optB88-vdW//rev-vdW-DF2 gives the reaction MoCl5* → MoCl4* + Cl* on Mo(110) precovered with 10.7 NH per nm² (1.12 nm² cell) (remark: the same calculation in rev-vdW-DF2 missed its lab check on clean surfaces' barriers; the layer rearranges into a higher form than its reference, and a lower one may exist; an adsorbed state may be short-lived; the barrier may be too high, as the path starts above the reactants' lowest state) a reaction barrier measured from the adsorbed reactant of 1.32 eV.
HSE06 on r2SCAN geometries predicts that a Ga atom (neighbours O at 1.84, 1.85 and 1.92 Å; H at 1.58 Å; nearest metal Zn at 3.00 Å; 1.58 Å from the defect) at interstitial H (charge -1; as H on metal; nearest metals Ga at 1.6 Å, Zn at 2.1 Å, Ga at 2.7 Å, Ga at 3.1 Å and Ga at 3.2 Å) in amorphous InGaZnO_x (In/Ga/Zn molar ratio 1/2/1) (remark: such values missed their lab check; a learned potential made the glass; usually not the lowest form at this charge; includes a lasting rearrangement of the glass) has a C_Q (e²qQ/h) of ⁷¹Ga of -23.3 MHz and an asymmetry η_Q of the quadrupole coupling tensor of 0.83.
transition-state theory on rev-vdW-DF2//r2SCAN+rVV10 predicts that methoxo(methyl)bis(methylcyclopentadienyl)hafnium adsorbed on a full inhibitor layer of butylphosphonic acid (bound by BuPO3H2 + OH* → PC4H10O3* + H2O; 3.4 per nm²) on amorphous SiO2 surface with an OH density of 4.1 nm⁻² (1.45 nm² supercell, gas pressure 10 Pa) (remark: not checked against measurements; one patch of a glass that a learned potential made; the slab has a lower form; with estimated vibrations) has a log10 of the fractional coverage of physisorbed or chemisorbed intact molecules in equilibrium with the gas at 250 °C, not counting reactions of -7.7.
r2SCAN+rVV10 predicts that polar orthorhombic Hf0.5Zr0.5O2 (space group Pca2₁) ((011)-oriented film, ε = -3% (biaxial), one Hf16Zr16O64 special quasirandom structure, monodomain, x1 along the long cell axis, x3 along P referenced to fluorite) (remark: not checked against measurements) has a piezoelectric coefficient e33 of -1.84 C/m², a piezoelectric coefficient e31 of -0.80 C/m², a piezoelectric coefficient e32 of -1.44 C/m², a piezoelectric coefficient e15 of 0.05 C/m² and a piezoelectric coefficient e24 of 0.98 C/m².
r2SCAN-D4//PBE0-D3(BJ) gives the gas-phase reaction W(NtBu)2(NMe2)2 + H2O → W(NtBu)2(NMe2)(OH) + HNMe2 (remark: not checked against measurements) a reaction enthalpy ΔH_r at T = 298 K of -18.2 kJ/mol.
B3LYP-D4/C-PCM predicts that the second transition state in the aqueous cleavage of the Ge-S bond of Ge(OH)3-SGeH3 (a cluster model of sulfur-passivated germanium) by F⁻ (3 further explicit waters, etchant at 1 mol/L, associative path; at this point: Ge-S breaks) has a d(Ge–S) for the bond to the leaving group of 3.202 angstrom and an unsigned wavenumber of the imaginary mode of 53 cm^-1.
r2SCAN+rVV10 gives the reaction Hf-O + HF → Hf-F + H-O of one molecule with one Hf-O bond in vitreous Hf2Si2O5N2 (at one 1.89 Å bond picked as typical, with the attacked Hf bonded to 3 O and 2 N, and the leaving O to 1 Si and 1 Hf at an angle of 157° to the bond, before the molecule comes) (remark: a learned potential made the glass) a Bader charge on the attacked Hf atom of 2.54 e and a net atomic charge of the leaving O from Bader analysis of -1.45 e.
ωB97X-D3(BJ) gives the transition state of the gas-phase reaction Mo(MeCp)(CO)(NO) + Si(OH)2(OSiH3)2 → MoH(OSi(OH)(OSiH3)2)(MeCp)(CO)(NO) (singlet path; second reactant: a molecular model of a geminal silanol; surface modeled: silica) an imag. freq. (abs. value) of 1334 cm^-1, a C–H bond length (additional bond between the reactants) of 1.74 angstrom, an order of the additional carbon-hydrogen bond between the two reacting species from Mayer analysis of 0.21 and a Hirshfeld group charge Q of the atoms originating from the first reactant of 0.20 e.
TASK predicts that near-interface V_O, amorphous HfO2 on 1L WSe2 (d = 4.2 Å from interface 2 into a-HfO2, local coordination 3 × Hf) (remark: one site in one model; one charge is only metastable; not converged with the cell's size; the same calculation in HSE06 missed its lab check) has a +1/0 transition energy above the valence-band top of single-layer WSe2 of 1.51 eV.
r2SCAN gives an As dangling bond (back-bonds to one As, one Ga and one In) near Al2O3 on In0.5Ga0.5As(001) with an As-terminated surface (1.4 Å into the In0.5Ga0.5As from interface 2, the lower As-terminated (001) face of In0.5Ga0.5As against Al2O3, total charge 0, reaction: among the atoms of As• + HF, a step that breaks As-H and forms As-H) (remark: one path at one site in one model; not checked against measurements) an initial-state energy, E_IS, with the lone neutral dangling bond and HF in the gas phase as the energy zero of -1.50 eV and a reaction energy for infinitely separated reactants and products of 1.91 eV.
PBEsol + Landauer transport predicts that O at the Σ11 [1-10] symmetric tilt grain boundary with (332) boundary plane in fcc Cu (interstitial occupancy, solute areal density of 3.34×10¹⁴ cm⁻²) (remark: the same calculation in r2SCAN missed its lab check on pure metals' clean boundaries; may not be converged) has a solute-induced increase in specific grain boundary resistance of 0.284 fΩ m², a RA product of 0.466 fΩ m², an average probability of electron reflection of 34.3 % and an area-normalized Landauer conductance of 0.7372 ×10¹⁵ S/m².
r2SCAN-D4//PBE0-D3(BJ) predicts that the gas-phase reaction Sn(iPr)Cl3 → SnCl3 + iPr has an enthalpy of bond dissociation at 298 K of 229.1 kJ/mol.
rev-vdW-DF2 on r2SCAN+rVV10 geometries gives the reaction Al-O + HF → Al-F + H-O of one molecule with one Al-O bond in vitreous Zr2Al2O7 (reaction at Al in 6-fold O coordination, cleaving a representative 1.85 Å bond to O that is linked to 2 Al and 1 Zr at 111° and 114° to the cleaved bond) (remark: the same calculation in r2SCAN+rVV10 missed its lab check on reaction energies; a learned potential made the glass; other bonds change too; the search is unsure in glasses with a metal; the molecule falls apart with no barrier; the attacked bond doesn't fully break) a reaction energy relative to the gas-phase molecule and the pristine glass (negative = exothermic) of -0.23 eV.
HSE06 (relaxed in HSE06) gives a substitutional nitrogen impurity (N_O) in amorphous In-Ga-Zn-O of composition In:Ga:Zn = 1:1:4 (O site whose first shell was Zn at 1.94, 1.99, 2.01 and 2.02 Å, electron chemical potential at the CBM, atomic chemical potentials set by ½N2 and ½O2) (remark: a learned potential made the glass; not checked against measurements, and a related check on crystals missed; one site in one model; may include the glass's own relaxation; includes a lasting rearrangement of the glass) a defect formation energy, q = +1 of 5.28 eV.
B2GP-PLYP-D3(BJ)//ωB97X-D3(BJ) predicts that the gas-phase dissociation PMe2(OtBu) → PMe2 + OtBu (remark: not checked against measurements) has a BDE(0 K) of 3.66 eV.
rev-vdW-DF2 gives the reaction Ti(N(CH3)2)2(C2H5)Cl* + H* → Ti(N(CH3)2)2Cl* + C2H6* on Al-terminated Al3Ti(110) (remark: this method puts whole depositions too far uphill) a ΔE of reaction with adsorbates at infinite separation of -0.73 eV.
HSE06 on r2SCAN geometries predicts that an In atom (neighbours O at 2.06, 2.10, 2.18, 2.21 and 2.24 Å; nearest metal Ga at 3.13 Å; 5.1 Å from the defect) at an O vacancy holding two H (charge +1; as one H on metal and a hydroxyl; the missing O was bonded to 1 In and 2 Ga; nearest metals Ga at 2.0 Å, Ga at 2.2 Å, In at 2.3 Å, Zn at 2.9 Å and Zn at 3.0 Å) in amorphous InGaZnO4 (remark: not checked against measurements; a learned potential made the glass; it may ionize in a larger cell; this method's Ga and In couplings were 30 to 70% too small in two measured radicals; the isotropic part lacks core polarization; this form is never the stable one in HSE06) has a ¹¹⁵In isotropic hyperfine coupling constant of 279 MHz, a smallest-magnitude eigenvalue of the In-115 hyperfine matrix of 275 MHz, a principal value of A(¹¹⁵In) with the second-largest magnitude of 275 MHz and a principal value of A(¹¹⁵In) with the largest magnitude of 286 MHz.
rev-vdW-DF2 gives COS adsorbed on the clean C54 TiSi2(001) surface (molecular adsorption, coverage 0.64 nm⁻²) (remark: partly dissociated, with a bond stretched by over 18%; the thin slab distorts; the surface is metastable, as it has a lower form) a shortest bond length between an O atom of the adsorbate and an Ti atom of the surface of 2.00 angstrom.
rev-vdW-DF2 predicts that RuCl2(CO)(ads) on O-precovered Ru(0001) with an O areal density of 9.8 × 10^14 cm⁻² (surface cell area 1.02 nm²) (remark: the layer rearranges into a higher form than its reference, and a lower one may exist) has an adsorbate net charge from Bader charge analysis of -0.15 e, a ΔWF on adsorption of -0.42 eV and a highest unscaled harmonic adsorbate frequency ω_max of 1988 cm^-1.
harmonic transition-state theory on RPBE//rev-vdW-DF2 gives the reaction SiClI2* → SiI2* + Cl* on Si-terminated NbSi2(10-12) (remark: the surface itself rearranges) a common logarithm of the rate constant of the back reaction in s⁻¹ per site, at 300 °C and unit coverages of 7.1.
rev-vdW-DF2 predicts that layer of F adatoms on the (110) surface of CoSi2 with mixed Co-Si termination (surface cell area 1.21 nm²) (remark: not checked against measurements; the surface itself rearranges; lies above a mixture of thinner and denser layers in rev-vdW-DF2) has an E_form per adsorbate (mean, 7.4 nm⁻², F2(g) reference) of -3.76 eV.
B2GP-PLYP-D3(BJ)//ωB97X-D3(BJ) predicts that the gas-phase dissociative ionization e⁻ + Ru(CO)3(tBu-dad) → Ru(CO)3 + tBu-dad⁺ + 2 e⁻ (tBu-dad: 1,4-di-tert-butyl-1,4-diazabutadiene) (remark: not checked against measurements; spin-contaminated) has a thermochemical onset at 0 K of 10.96 eV.
DD-RSH-CAM predicts that the N interstitial in HfO2 in Pca21, no. 29 (remark: a lower state may be missing; this method missed its lab check on levels) has a ZPL energy for electron capture by the 0 charge state of 3.63 eV, a Franck–Condon shift for electron capture at charge 0 of 1.49 eV, an emission peak energy for radiative electron capture in charge state 0 of 2.14 eV and a 300 K emission peak width (FWHM) for capture of a CBM electron by the 0 charge state of 0.83 eV.
r2SCAN ΔSCF on r2SCAN+rVV10 geometries predicts that an O atom (bonded to H and C) of intact adsorbed acetic acid on bare Ge(100), with buckled dimers (p(2×2)) (coverage 0.78 per nm²) (remark: not checked against measurements; less sure, as electrons probably drifted into a level that the hole pulls down) has an O 1s core-level shift (CLS) from the O with H and C as bonded neighbors in an isolated AcOH molecule of -1.24 eV and a final-state (screening) part of the O 1s shift (relative to O bonded to H and C in gaseous AcOH) of -2.71 eV.
transition-state theory on r2SCAN+rVV10 gives the reaction Hf(NEtMe)4 → C12H31HfN4* + H* (by C-H scission; Hf(NEtMe)4 = tetrakis(ethylmethylamido)hafnium) on clean Pt(111) surface (1.07 nm² supercell, gas pressure 10 Pa) (remark: this method missed its lab check on sticking probabilities; crowded by its periodic images; its electronic state is in doubt; with estimated vibrations) an Arrhenius E_a of the reaction from the adsorbed state at 250 °C of 0.63 eV, a log10 of the prefactor of the reaction from the adsorbed state in s⁻¹ at 250 °C of 13.1, a base-10 logarithm of the unimolecular rate constant from the adsorbed state in s⁻¹ at 250 °C of 7.1, a lg(k_rev/s⁻¹), T = 250 °C of 5.0 and a log10 of the reactive uptake coefficient at 250 °C of 0.0.
ωB97M-V//ωB97X-D3(BJ) predicts that the gas-phase electron-impact dissociative ionization e + CHCl2Br → CCl2Br⁺ + H + 2e has a thermochemical onset at 0 K of 11.86 eV.
ωB97M-V//ωB97X-D3(BJ) gives gas-phase elimination of atomic hydrogen from GeH2(NH2)2⁺ yielding GeH(NH2)2⁺ (remark: not checked against measurements) a dissociation energy D_0 of 0.96 eV.
LAK on r2SCAN geometries gives an O atom (bonded to 1 In and 3 Zn; 3.10 Å from the defect) at interstitial H (charge -1; as a hydroxyl; nearest metals Zn at 2.4 Å, In at 2.4 Å, In at 2.8 Å, Zn at 3.0 Å and In at 3.0 Å) in amorphous In-Zn-O with In:Zn = 1:2 (remark: such values missed their lab check; a learned potential made the glass; it may ionize in a larger cell; metals trap two of the electrons, and in HSE06 such forms are almost never as stable as charge +1) a C_Q (e²qQ/h) of ¹⁷O of -3.41 MHz.
transition-state theory on r2SCAN+rVV10 gives H2O adsorbed on a full inhibitor layer of trimethoxy(propyl)silane (bound by Si(nPr)(OMe)3 + H* → SiC5H13O2* + CH4O; 2.0 per nm²) on amorphous TiO2 surface with an OH density of 4.1 nm⁻² (1.46 nm² supercell, gas pressure 10 Pa) (remark: this method missed its lab check on layers' densities and losses; one patch of a glass that a learned potential made; the reference surface relaxed to a lower form) a log10 of the fractional coverage of physisorbed or chemisorbed intact molecules in equilibrium with the gas at 250 °C, not counting reactions of -3.7.
TASK on r2SCAN geometries gives the P42/mnm phase of SnO2 containing 1.7×10²¹ germanium atoms per cm³ in place of 6.25% of its tin atoms (regularly spaced neutral dopants, constrained to the pristine r2SCAN cell, no SO coupling) (remark: not checked against measurements) a scattering potential of the dopant for conduction electrons (product of cell volume and r.m.s. matrix element, wave vector change 0.82 Å⁻¹, 1.90 eV from the band edge) of 5 eV Å³.
CCSD(T)//ωB97X-D3(BJ) predicts that H atom elimination from BHCl upon gas-phase electron capture to leave the BCl⁻ anion (remark: not checked against measurements) has a thermochemical onset at 0 K of 2.70 eV.
rev-vdW-DF2 gives *CHCHCHCHCH → *CHCHCHCHC + *H over Ir(111) a d(C–H) at the transition state for the bond being cleaved of 1.44 angstrom, a modulus of the imaginary harmonic frequency of the transition structure on a rigid slab of 742 cm^-1, a net charge on the adsorbate at the saddle point (Bader partitioning) of -0.45 e and a zero-point energy correction to the forward activation energy of -0.12 eV.